Task: estimate the optB86b-vdW result for Zr2HfB4Cl2 (P-3m1, No. 164).
Answer: density 6.49 g/cm³ and states at Fermi level 0.13 per eV per atom

Q: What does HSE06 give for GeH (P63mc, No. 186)?
A: The formation energy is 0.09 eV per atom.

Task: estimate the r²SCAN result for IrRhTh2P2 (Imm2, No. 44).
Answer: density 11.38 g/cm³, energy above competing phases 2 meV/atom, cohesive energy 6.63 eV/atom and states at Fermi level 0.53 per eV per atom

Task: estimate the r²SCAN result for Nb8Li3Na5O24 (Pm, No. 6).
Answer: net magnetic moment 0.00 μB per atom

Q: What does HSE06 give for Nb3Ba2CsO10 (P4/mmm, No. 123)?
A: The computed least direct gap is 3.20 eV.

Task: estimate the r²SCAN result for AlScCO (P63mc, No. 186).
Answer: static dielectric constant 19.2

Task: estimate the r2SCAN+rVV10 result for In2C3N6 (C2/m, No. 12) (remark: without LO-TO splitting).
Answer: highest zone-center phonon frequency 2109 cm⁻¹

Q: What does r2SCAN+rVV10 give for KH3TeO4 (P21, No. 4)?
A: The computed least direct gap is 3.63 eV.

Task: estimate the r²SCAN result for Mg3Au2 (P4/mbm).
Answer: volume 19.1 Å³ per atom

Task: estimate the r²SCAN result for AuLaO3 (Pnma, No. 62) (temperature: 300).
Answer: lattice thermal conductivity in its best direction at 300 K by the Boltzmann equation in r2SCAN 6.66 W/(m K), lattice thermal conductivity in r2SCAN at 300 K in the worst direction 2.06 W/(m K), ratio of the lattice thermal conductivity in r2SCAN at 300 K in the best direction to that in the worst 3.2, mean lattice thermal conductivity with one isotope of each element at 300 K by the Boltzmann equation in r2SCAN 4.43 W/(m K), mean width of the phonons, as a share of their frequency, in r2SCAN at 300 K 2.0 % and share of the lattice thermal conductivity that is tunnelling between modes at 300 K by the Boltzmann equation in r2SCAN 6 %

Task: estimate the r²SCAN result for LuPd2Si2 (I4/mmm).
Answer: volume 16.5 Å³ per atom

Q: What does r²SCAN give for GeS2 (I-42d, No. 122)?
A: The net magnetic moment is 0.00 μB per atom.